Simulation summary

Calculations on Ti3Mo in Fm-3m with AM05 (remark: doubtful: the cell and its end members may not have kept one structure) yield an energy of mixing from Mo and Ti in the Im-3m structure of -63.33 meV/atom.